Calculated properties

| compound | space group | case | method | remark | isotropic ¹⁷O hyperfine coupling a [MHz] | axial ¹⁷O hyperfine coupling b (A∥ = a + 2b) [MHz] | quadrupole coupling eQVzz/h of ¹⁷O [MHz] | field-gradient asymmetry η | net spin on the atom (in its Voronoi cell) [electrons] | net s spin on the atom (in its PAW sphere) [electrons] |
|---|---|---|---|---|---|---|---|---|---|---|
| α-quartz silicon(IV) oxide | P3₂21 | (Fᵢ–Ge_Si) defect complex, charge 0, spin 1/2, about C1 symmetry, nucleus: O with 2 Si at 1.61 Å, 2.75 Å from the atom with the most spin | HSE | HSE06, which gave the structure, may spread the hole too far | -6.20 | -2.77 | -5.57 | 0.21 | 0.014 | 0.001 |